Computed values

| Formula | Space group | Case | Functional | Result | experiment |
|---|---|---|---|---|---|
| KLiAgSbS4 | P-421m | - | r²SCAN+rVV10 | density 3.49 g/cm³; energy above competing phases 4 meV/atom; cohesive energy 3.36 eV/atom | - |
| PtSnTe | Pca2_1 | (010) surface plane, slab: large | RPBE | adsorption energy of O by RPBE 1.47 eV; adsorption energy of CO by RPBE -0.63 eV; adsorption energy of O less that of CO by RPBE 2.11 eV | - |
| Nb4CoGa | Cmmm | - | r2SCAN | largest atomic moment 1.61 μB; magnetisation 0.00 T; size of the spin polarisation at Fermi level 0.00 %; lead of parallel spins over the best other order -11 meV per magnetic atom | - |
| monazite lanthanum(III) phosphate | - | - | HSE06, of the electrons alone, at long wavelengths | birefringence 0.058; refractive index 1.784 | refractive index 1.84 (monazite, at 589 nm, greatest principal value) |
| ordered In0.5Al0.5SiSe3 | P4/mbm | - | r²SCAN+rVV10 | density 3.88 g/cm³; energy above competing phases 64 meV/atom; cohesive energy 3.82 eV/atom | - |
| Li9Rh5 | I-4 | - | the learned potential PET-MAD, at its own relaxed structure and not DFT's | volume in a learned potential, at its own relaxed structure 16.57 Å³ per atom; formation energy in a learned potential, at its own relaxed structures 0.125 eV per atom; energy above rivals in a learned potential, at its own relaxed structures 270 meV per atom | - |
| BiSSe | Cmc2_1 | - | HSE06 | calculated band gap 1.4 eV | - |
| Cl4Cs5Hg | P4/mmm | - | r²SCAN+rVV10 | density 4.65 g/cm³; energy above competing phases 34 meV/atom; cohesive energy 2.88 eV/atom; states at Fermi level 0.23 per eV per atom | - |